Computed values

Task: estimate the r2SCAN+rVV10 result for ScSeBr (Pmmn, orthorhombic).
Answer: electron mass (along a) 1.0 m_e, electron mass (along b) 1.3 m_e and electron mass (along c) 2.2 m_e

Task: estimate the HSE06 result for Tl4Mg3Cl10 (I4/mmm, tetragonal).
Answer: calculated band gap 5.09 eV

Task: estimate the r2SCAN result for CsPuSbO6 (Imma, orthorhombic).
Answer: largest spin moment within a sphere 2.04 μB, mean spin splitting in the top 1 eV of filled states 0.019 eV, mean spin splitting in the bottom 1 eV of empty states 0.014 eV and best other order less best altermagnet 1.2 meV per magnetic atom

Task: estimate the r2SCAN result for Tl2GeF4 (Fmm2, orthorhombic).
Answer: electrons per atom (filled shells, Tl 6s) 1.9, band centre from the valence band top (filled shells, Tl 6s) -3.09 eV, electrons per atom (filled shells, Tl 6p) 0.5, band centre from the valence band top (filled shells, Tl 6p) -3.38 eV, electrons per atom (filled shells, Ge 4s) 1.5 and band centre from the valence band top (filled shells, Ge 4s) -4.38 eV

Q: What does r2SCAN give for Sc6Ni5Ag (Cmmm, orthorhombic)?
A: The formation energy is -0.41 eV/atom.

Task: estimate the r2SCAN+U shifted to the HSE06 gap result for CoFeTa4O12 (Cmmm).
Answer: refractive index at long wavelengths 2.24, electronic permittivity 5.02, refractive index at 589 nm 2.33, birefringence at long wavelengths 0.082, birefringence at 589 nm 0.091 and onset of direct absorption at 1 per μm 3.09 eV

Q: What does r2SCAN give for K3Ba2TcO6 (C2/m, monoclinic)?
A: The energy above hull is 43 meV/atom, the cohesive energy is 4.53 eV/atom and the density is 4.58 g/cm³.

Q: What does r2SCAN give for La3Pd2Al9 (Immm) (remark: metallic, and in good metals electrons carry most of the heat)?
A: The bulk over shear modulus is 1.54, the longitudinal sound speed is 5.42 km/s, the transverse sound speed is 3.20 km/s, the mean sound speed is 3.54 km/s, the Debye temperature is 386 K and the minimum lattice thermal conductivity is 0.88 W/(m K).